* Co8Nb3Ti [P-4m2, #115]: PBE density of states within about 0.4 eV of the Fermi level 1.470 states/eV per atom
* AsI2LuPb [P-6m2, #187]: r2SCAN+rVV10 mean electron effective mass 1.17 m_e
* CaSe2 [I4/mmm, #139], +3% uniaxial strain along [001], other dimensions held: HSE06@PBE computed band gap 0.86 eV
* GeSb2Se2Te2 [I-4m2, #119]: PBEsol lattice constant a 5.818 Å, lattice constant c 11.79 Å, density 6.067 g/cm³, mean distance to the nearest neighbour 2.877 Å
* HfZrS4 [I41/a]: PET-OMAD-S (machine-learned potential) energy relative to the P-4m2 structure -9.57 meV/atom
* Rh5Ga2As [Pbam], +0.5% biaxial strain in the (100) plane: PBE density of states within about 0.4 eV of the Fermi level 0.540 states/eV per atom
* Ge3Si2 [R3m, #160], -0.8% biaxial strain in the (0001) plane: PBE volume 22.0 Å³/atom
* GaN8Sc5Y2 [C222, #21]: r2SCAN volume 12.1 Å³/atom